Q: What does rev-vdW-DF2 give for a layer of atomic F on the Rh(100) surface (10.4 F atoms/nm²) (remark: this method missed its lab check on pure metals)?
A: The mean adsorption energy per F atom (F taken from gaseous HF minus ½ H2, negative if exothermic) is -0.02 eV.